With an optimally tuned hybrid (PBE-based), we obtain for AgScO2 (space group R-3m) a tuned short-range exact-exchange admixture of 39.4 % and a quadratic spread of the Wannier function used to tune the functional of 0.70 Å².

Calculations on a (111)-oriented surface of half-Heusler MgAgAs with PBEsol yield a γ_surf of 0.57 J/m^2.

With HSE06 with independent particles, at long wavelengths, we obtain for CrUTiO6 (space group P312) (wavelength: 193) an independent-particle refractive index n(λ → ∞) from the HSE06 band structure of 2.23 and a long-wavelength birefringence in the independent-particle approximation with HSE06 bands of 0.014.

Calculations on a (11-22)-oriented surface of C40 niobium disilicide (space group P6222) with PBEsol yield a workfunction of 4.51 eV. When NbSi2 (P6222) is measured, the work function is 4.18 eV (298 K).